Calculated properties

underdense amorphous InGaZnO4 of density 5.24 g/cm³, O atom (bonded to 3 In and 1 Zn at 2.04 to 2.30 Å), quenched structure 2, no defects / HSE06 on r2SCAN geometries (remark: such values missed their lab check; a learned potential made the glass) / quadrupole coupling C_Q of ¹⁷O: 4.02 MHz